Calculated properties

Compound; Space group; Case; Method; Result
tetragonal ordered Ge0.7Si0.3; I-4m2; Sb on the Ge site (SbGe) (site 3 of 4), on 1 of 21 sublattice sites; GFN1-xTB (tight binding); theoretical energy of the lowest unoccupied state relative to the highest occupied state 0.000 eV
monoclinic In6NAs5; Cm; neutral In vacancy defect (VIn) (site 2 of 4), supercell of 36 atoms; MS1; theoretical energy of the lowest unoccupied state relative to the highest occupied state 0.000 eV
A-type La2O3; -; Er on the La site (ErLa), on 1 of 18 sublattice sites; DSH; "theoretical energy of the lowest unoccupied state relative to the highest occupied state 6.542 eV; total magnetization of the cell 3 Bohr magnetons; maximum local spin moment 2.998 Bohr magnetons"
monoclinic TaCl4; C2/m; neutral Cl vacancy defect (VCl) (site 1 of 3), supercell of 40 atoms; GW (G₀W₀@HSE06); theoretical energy of the lowest unoccupied state relative to the highest occupied state 2.135 eV
rhombohedral Al6N5As; R3; Er on the Al site (ErAl) (site 2 of 4), on 1 of 12 sublattice sites; DD-PBE0; "theoretical energy of the lowest unoccupied state relative to the highest occupied state 3.019 eV; total magnetization of the cell 3 Bohr magnetons; maximum local spin moment 2.950 Bohr magnetons"
hexagonal LiO; -; Rh on the Li site (RhLi) (site 2 of 2), on 1 of 16 sublattice sites; r2SCANh; "theoretical energy of the lowest unoccupied state relative to the highest occupied state 0.158 eV; maximum local spin moment 0.321 Bohr magnetons"
Ga4NP2As; Pm; Se substituting for N, 1 in 4; r2SCAN+rVV10; theoretical energy of the lowest unoccupied state relative to the highest occupied state 0.000 eV
trigonal Ga6P4AsSb; P3m1; Te on the P site (TeP) (site 4 of 4), on 1 of 16 sublattice sites; WC; theoretical energy of the lowest unoccupied state relative to the highest occupied state 0.000 eV
tetragonal Mn3O4; I4_1/a; neutral O vacancy defect (VO), supercell of 28 atoms; GGA-PBEsol; theoretical energy of the lowest unoccupied state relative to the highest occupied state 0.000 eV
trigonal ordered Sn0.5Ge0.5Se; P3m1; Bi on the Ge site (BiGe) (site 2 of 3), on 1 of 9 sublattice sites; MVS; theoretical energy of the lowest unoccupied state relative to the highest occupied state 0.000 eV
orthorhombic PdTiSi; Pnma; Mg on the Ti site (MgTi), on 1 of 8 sublattice sites; HSE06 hybrid DFT; theoretical energy of the lowest unoccupied state relative to the highest occupied state 0.000 eV
Hf3Zr2S8Te2; -; sheet; DFT-LDA; theoretical energy of the lowest unoccupied state relative to the highest occupied state 0.052 eV